Calculated properties

According to r²SCAN+rVV10, CoK2O2F [P-3m1, no. 164] (remark: doubtful: it includes the strain energy of another functional's geometry) has a ΔH_f of -1.9 eV per atom.
According to TPSS, calcium magnesium silicide (CaMgSi) [F-43m, no. 216] has a ΔH_f of -0.4 eV per atom.
According to vdW-DF-cx, CaAgBi [F-43m] has a ΔH_f of -0.5 eV per atom.
At the vdW-DF-cx level, GaNiTi4C2 [P-6m2, no. 187] (remark: doubtful: it includes the strain energy of another functional's geometry) shows a ΔH_f of -0.7 eV per atom.
According to r²SCAN, Sr2AuO2Br [R-3m] has a ΔH_f of -2.3 eV per atom.
According to PET-OMat-S (machine-learned potential), Pt2Pd2Hg [Immm] has a ΔH_f of 0.0 eV per atom.
At the PBEsol level, RhCaP [P-6m2, no. 187] shows a ΔH_f of -1.0 eV per atom.
At the HSE06 level, Cu3ZnMg2 [R-3m, no. 166] shows a ΔH_f of -0.2 eV per atom.
According to SevenNet-l3i5 (machine-learned potential), tantalum tetraboride (TaB4) [P63/mmc, no. 194] has a ΔH_f of -0.3 eV per atom.
At the LDA level, Ru2MoTi3 [P4/mmm, no. 123] (remark: doubtful: it includes the strain energy of another functional's geometry) shows a ΔH_f of -0.5 eV per atom.
According to HSE06+D3(BJ), ordered InSbS1.5Se1.5 [R3m, no. 160] has a ΔH_f of -0.5 eV per atom.
According to LDA, Mg2Sb2SeS3I2 [Cm, no. 8] has a ΔH_f of -0.9 eV per atom.
According to PBEsol, KNaTe [F-43m, no. 216] has a ΔH_f of -0.9 eV per atom.
At the N12 level, SiCO4 [P1, no. 1] (remark: doubtful: it includes the strain energy of another functional's geometry) shows a ΔH_f of -1.9 eV per atom.
At the AM05 level, Sn2TlKBr6 [R3, no. 146] (remark: doubtful: it includes the strain energy of another functional's geometry) shows a ΔH_f of -1.0 eV per atom.
At the PET-OMAD-S (machine-learned potential) level, Hg5BeSe4Te2 [P3m1, no. 156] shows a ΔH_f of -0.2 eV per atom.